Computed values

Compound & Space group & System & Functional & Result \\
\hline
YV2Ga2 & I4/mmm & at 15 GPa & r2SCAN+SOC & calculated band-gap energy 0.00 eV \\
half-Heusler NiYSb & - & -2.4% isotropic strain within the (001) plane & DFT-PBEsol & E_strain 18.75 meV atom⁻¹; average in-plane normal stress (+ tensile, − compressive) -6.285 GPa \\
CsZnTlF4 & I4mm & - & DSH & calculated band-gap energy 7.36 eV \\
Nb₂Ba₂O₇ & C2/m & - & DFT (r2SCAN) & ΔEf -3.08 eV/atom \\